Calculated properties

DyPdZn intermetallic in P-62m
functional: r2SCAN
hyperbolic spectral bandwidth Δ(ħω): 0.00 eV
mean imaginary dielectric constant ε₂ due to interband transitions at wavelengths of 800 to 2500 nm: 46